{"formula": "amorphous InGaZnO4 generated with a cooling rate of 270 K/ps", "case": "O atom (bonded to 1 In, 2 Ga and 1 Zn; 3.58 Å from the defect) at an O vacancy (charge 0; the missing O was bonded to 1 In, 2 Ga and 1 Zn; nearest metals Ga at 1.5 Å, Zn at 1.7 Å, Ga at 2.4 Å, In at 2.5 Å and In at 3.5 Å)", "xc": "r2SCAN", "remark": "such values missed their lab check; a learned potential made the glass", "quadrupole coupling C_Q of ¹⁷O [MHz]": -2.26, "field-gradient asymmetry η": 0.07}
{"formula": "initially bare α-quartz SiO2(0001), closed by siloxane bridges, after replacing 2.8 O per nm² by 2 Cl each", "case": "removal of one surface atom as SiCl4(g), 1.44 nm² cell", "xc": "RPBE//r2SCAN+rVV10", "remark": "not checked against measurements; a rebuilt layer, which a real surface needn't reach; an upper bound", "removal energy (at the easiest site found, with any ligands taken from the surface) [eV]": -0.84}